Calculated properties

crystal	space group	case	method	result
intermetallic ScVPd$_{2}$Sn$_{2}$	I$\bar{4}$2d, no. 122	-	r2SCAN	formation energy per atom -0.54 eV per atom
intermetallic ScTiFe$_{4}$	F$\bar{4}$3m, no. 216	double counting: fixed, kelvin: 600	PBEsol+DMFT at 600 K with a fixed double counting	minimum of the magnetic-ion character at the VBM and at the CBM (DMFT, 0 if gapless or if the gap is set by a wide band) 0.0 %
TmPd6Sb	P4/mmm, tetragonal	-	r2SCAN	formation energy per atom -0.67 eV per atom
BaMnBeP$_{2}$ (barium manganese beryllium phosphide)	P4$_{2}$/mmc, no. 131	-	r2SCAN linear response, mean field	mean-field Néel temperature T_N from linear-response theory 982 K
Cs3NiO3	Cmcm	-	r2SCAN	cell volume per atom 25.0 Å3/atom
CrBr2	Pnnm	-	r2SCAN+U+rVV10	highest magnetic moment on any atom 3.59 Bohr magnetons; magnetization 0.58 T; E(lowest non-FM order) − E(FM) 9.9 meV per magnetic atom
Li$_{3}$Eu$_{4}$As$_{3}$F$_{2}$	R3m, no. 160	-	r2SCAN	shear modulus 35.2 GPa; Young's modulus (Y) 85 GPa
Ba$_{2}$MnO$_{3}$ (barium manganese oxide)	P$\bar{1}$, no. 2	double counting: following, kelvin: 600	PBEsol+DMFT at 600 K	minimum of the magnetic-ion character at the VBM and at the CBM (DMFT, 0 if gapless or if the gap is set by a wide band) 26 %
Cs5GdS4	P-42c	-	PBE	magnetic moment 0.70 Bohr magnetons per atom
TiO	Fm-3m	-	r2SCAN+rVV10	magnetic moment 0.00 Bohr magnetons per atom
zirconium triselenide	P2$_{1}$/m, no. 11	-	r2SCAN+rVV10	magnetic moment 0.00 Bohr magnetons per atom
barium hexafluorosilicate	R$\bar{3}$m, no. 166	-	PBE0	magnetic moment 0.00 Bohr magnetons per atom
CrMoO$_{4}$ (chromium molybdenum oxide)	C2/m, no. 12	-	PBE	cell volume per atom 10.5 Å3/atom
Tl$_{3}$MnBr$_{5}$ (thallium manganese bromide)	C2/m, no. 12	-	r2SCAN+U+rVV10	highest magnetic moment on any atom 4.57 Bohr magnetons; magnetization 0.00 T; E(lowest non-FM order) − E(FM) -4 meV per magnetic atom
Na2CaH4	Cmmm	gap: G0W0, wavelength: 589, thickness: 500	r2SCAN	calculated Kane energy parameter of the lowest vertical band-to-band transition 0.04 eV
NaReO$_{3}$ (sodium rhenium oxide)	Fd$\bar{3}$m, no. 227	-	r2SCAN	D$_{calc}$ 6.49 g/cm^3; energy above the convex hull of competing phases 142 meV atom⁻¹; cohesive energy of the solid 5.16 eV per atom; electronic DOS g(E$_{F}$) 0.25 per eV per atom
potassium dichloroiodate	P4/mmm, no. 123	-	r2SCAN	D$_{calc}$ 2.74 g/cm^3; energy above the convex hull of competing phases 48 meV atom⁻¹; cohesive energy of the solid 2.39 eV per atom
LiCoAlF$_{6}$ (lithium cobalt aluminum fluoride)	R3, no. 146	-	r2SCAN+U	cell volume per atom 10.7 Å3/atom
RbAlH2	Pnma	-	DD-RSH-CAM with spin-orbit coupling	calculated VBM–CBM gap 2.13 eV
TlLu$_{5}$Se$_{8}$ (thallium lutetium selenide)	C2/m, no. 12	-	HSE06	calculated smallest direct gap 2.52 eV
LaYGe3	C2221	-	r2SCAN	D$_{calc}$ 6.06 g/cm^3; energy above the convex hull of competing phases 31 meV atom⁻¹; cohesive energy of the solid 4.77 eV per atom; electronic DOS g(E$_{F}$) 0.25 per eV per atom
GdCoGe (gadolinium cobalt germanide)	Pnma, no. 62	-	r2SCAN	cell volume per atom 18.0 Å3/atom
La$_{2}$NiN$_{2}$ (lanthanum nickel nitride)	I4/mmm, no. 139	-	r2SCAN	D$_{calc}$ 7.11 g/cm^3; energy above the convex hull of competing phases -37 meV atom⁻¹; cohesive energy of the solid 5.67 eV per atom; electronic DOS g(E$_{F}$) 0.18 per eV per atom
Pb3PdO4	P4mm	-	HSE06+D3	cell volume per atom 17.9 Å3/atom